First-principles data

[LAK on r²SCAN geometries] low-density amorphous structure of InGaZnO4 at 5.53 grams per cubic centimetre, Ga atom (bonded to 4 O at 1.83 to 1.94 Å), non-defective cell, melt-quench realization 3 (remark: such values missed their lab check; a learned potential made the glass): ⁷¹Ga quadrupole coupling constant (C_Q) = 22.7 MHz